DFT results

[HSE06 + SOC] BaAu2SnSe3S (P1): undoped Seebeck coefficient at 900 K in the density-of-states scattering model = 205 μV/K
[r2SCAN + SOC] Ag2Ti4O9 (C2/m): undoped Seebeck coefficient at 900 K in the density-of-states scattering model = -283 μV/K